First-principles data

- Co$_2$RhSe$_4$ [P$\bar{1}$, No. 2]: r²SCAN volume 17.6 Å³/atom
- Cs$_8$HI$_4$Br$_3$ [R$\bar{3}$m, No. 166]: r²SCAN+rVV10 volume 50.1 Å³/atom